Calculated properties

interstitial B at the (211) twin boundary in C11b MoSi2, one solute atom per 0.85 nm²; GGA-PBEsol (remark: not checked against measurements); E$_{seg}$ at the most stable site, relative to a bulk MoSi$_2$ interstitial site (negative = bound): -1.27 eV
amorphous HfO$_2$ bearing 6.7 OH per nm², with adsorbed HfBr$_4$, non-dissociative adsorption, θ = 0.84 nm⁻²; HSE06-D3//r²SCAN+rVV10 (remark: not checked against measurements; one small patch, and a learned potential made the glass); adsorption energy E$_{ads}$ (negative = exothermic): -3.17 eV
the gas-phase reaction Sn(iBu)Cl3 → SnCl3 + iBu; ωB97M-V//PBE0-D3(BJ); bond dissociation enthalpy at 298 K: 280.7 kJ/mol; Gibbs free energy of reaction at 298 K and 1 bar: 224 kJ/mol; Gibbs free energy of reaction at 500 K and 1 bar: 183 kJ/mol; Gibbs free energy of reaction at 700 K and 1 bar: 142 kJ/mol
gas-phase dissociative ionization e⁻ + InHMeCl → InMeCl⁺ + H + 2 e⁻; ωB97M-V//ωB97X-D3(BJ) (remark: not checked against measurements); thermochemical reaction threshold ΔE(0 K): 9.85 eV
amorphous Si3N4 with 4.3 NH2 and 4.3 NH per nm², benzoic acid adsorbed, 1.16 nm² cell; optB88-vdW//r²SCAN+rVV10 (remark: not checked against measurements; one patch of a glass that a learned potential made; the slab has a lower form); molecular adsorption energy, E(surface + molecule) − E(surface) − E(molecule): -1.27 eV
reaction O2* → 2 O* on Al-terminated RuAl(100) precovered with 16.7 O per nm², supercell area of 1.07 nm²; r²SCAN+rVV10//rev-vdW-DF2 (remark: not checked against measurements; the surface itself rearranges; the layer rearranges into a lower form than its reference; it may split as it lands; the layer has a lower arrangement that the search missed); reaction energy with each species adsorbed separately: -8.48 eV
wurtzite GaN doped with 33.3% Y on the cation sites, film orientation (0001), -3% biaxial strain, Ga$_{32}$Y$_{16}$N$_{48}$ simulation cell, one quasi-random structure; HSE06 on r²SCAN+rVV10 geometries (remark: this method missed its lab check); theoretical energy gap (counting any defect levels): 3.11 eV
α-cristobalite SiO2(101) with 4.9 single silanols per nm², N atom (in C7H13N2Zr; bonded to 2 C and Zr) of the adsorbed product of the step O-Zr(C5H5)(NMe2)2* + NH3 → O-Zr(C5H5)(NH2)(NMe2)* + HNMe2 (earlier: ZrCp(NMe2)3 binds at O-H and loses NMe2 as HNMe2), coverage 0.61 per nm²; HSE06 ΔSCF on r²SCAN+rVV10 geometries (remark: its lab check passed, but had no case like this; the product may have lower forms); N 1s binding energy (referenced to the vacuum level of the adsorbate-free surface, calibrated to one measured line): 403.48 eV